Simulation summary

- SnSi$_5$ [No. 44]: DFT-LDA (remark: doubtful: it includes the strain energy of another functional's geometry) formation energy 0.07 eV/atom
- In$_3$P$_2$As [No. 164]: MACE-MPA-0 (machine-learned potential) formation energy -0.01 eV/atom
- TiIn3O6 [R3]: DFT (PBE) formation energy -1.85 eV/atom
- CaMnCoP$_2$ [No. 119]: DFT (PBEsol) formation energy -0.94 eV/atom